Computed values

Q: What does r2SCAN with HSE06 band edges give for O vacancy in HfTiO4 [P-1] (site 2i at 0.29 0.04 0.38) (remark: further charges may be stable)?
A: The number of unpaired electrons in the +2 charge state is 0.00, the number of unpaired electrons in the +1 charge state is 1 and the number of unpaired electrons in the 0 charge state is 0.00.

Task: estimate the r2SCAN with HSE06 band edges result for a N atom occupying an O lattice site in HfZr3O8 [I-42m, no. 121] (8i Wyckoff site with reduced coordinates (0.25, 0.25, 0.85)) (remark: further charges may be stable).
Answer: transition level ε(3+/+) measured from the VBM 1.85 eV, transition level ε(3+/+) measured down from the CBM 3.98 eV, transition level ε(+/-) measured from the VBM 2.33 eV and transition level ε(+/-) measured down from the CBM 3.50 eV

Task: estimate the r²SCAN result for the (100) surface of Sc3ZnN [Pm-3m] (ending in Sc2N over ScZn and, on the other side, ending in ScZn over Sc2N).
Answer: mean specific surface energy 1.46 J/m2 and mean tensile surface stress averaged over in-plane directions 0.8 N/m

Task: estimate the r2SCAN+rVV10 result for a small electron polaron in MgCd4Te5 [R3m, no. 160] (remark: no self-trapped carrier was found).
Answer: polaron binding energy 0.00 eV